First-principles data

the gas-phase protolysis IrF6 + CH3CH(CH3)OH → Ir(CH3CH(CH3)O)F5 + HF by ωB97M-V//ωB97X-D3(BJ) (remark: this method missed its lab check on transition metals' reaction enthalpies; strong spin-orbit coupling is left out) => molar reaction enthalpy Δ_rH at T = 298 K -66.9 kJ/mol, reaction Gibbs energy Δ_rG at 100 °C and 1 bar -62.8 kJ/mol, reaction Gibbs energy Δ_rG at 200 °C and 1 bar -61.1 kJ/mol, reaction Gibbs energy Δ_rG at 300 °C and 1 bar -59.5 kJ/mol, reaction Gibbs energy Δ_rG at 400 °C and 1 bar -58.0 kJ/mol
elementary step Mo(CO)6* + * → Mo(CO)5* + CO* on Mo(321) by r²SCAN+rVV10//rev-vdW-DF2 (remark: the same calculation in rev-vdW-DF2 missed its lab check; no saddle, as the path falls straight to the products) => forward barrier on the proposed reaction coordinate, measured from the adsorbed reactant 0.20 eV, highest energy on the proposed pathway, relative to the vapor-phase reactant -5.76 eV